Computed values

When the dissociation of adsorbed HCOOH to adsorbed HCO and OH on the Ir(111) surface with CH2CHCH2 preadsorbed at a coverage of 2.9 nm⁻² (slab cell with a surface area of 1.03 nm²) is calculated with rev-vdW-DF2, the C–O distance in the transition state, breaking bond is 1.96 Å, the magnitude of the TS imaginary frequency with the slab atoms held fixed is 226 cm⁻¹, the Q_ads^TS (Bader, net) is -0.69 e and the ZPE correction to E_a,fwd is -0.02 eV.
When the reaction CCCHC(C)O* → CCCHCC* + O* on Al/Cu-terminated θ-CuAl2(101) is calculated with rev-vdW-DF2 (remark: the surface itself rearranges; a much lower path may exist), the C–O distance in the transition state, breaking bond is 1.65 Å, the magnitude of the TS imaginary frequency with the slab atoms held fixed is 383 cm⁻¹, the Q_ads^TS (Bader, net) is -3.57 e and the ZPE correction to E_a,fwd is -0.08 eV.